DFT results

B3LYP-D4/C-PCM predicts that the first transition state in the wet etching of GaN by F⁻(aq), modeled as Ga-N bond breaking in the Ga(OH)F(H₂O)-NHGa(OH)₂(H₂O) cluster (3 further explicit waters, etchant at 1 mol/L, a path on which the metal first binds the new group; at this point: Ga-F forms) has a Ga(central)–N(leaving) bond length of 1.972 Å, a magnitude of the imaginary wavenumber of 88 cm-1, a gallium–fluorine separation along the forming bond of 2.617 Å and an angle θ between the incipient bond and the bond to the leaving group (LG) of 78 °.